Calculated properties

clean Si(001)-(2×1) with a top layer of P, neutral S atom on Si's site, surface cell area 2.36 nm² / RPBE//r2SCAN+rVV10 (remark: r2SCAN+rVV10 missed its lab check; may include the trapping of the dopant's carrier; the dopant has lost some of that site's bonds) / E_seg(9→4), inter-row site, negative = favourable -0.05 eV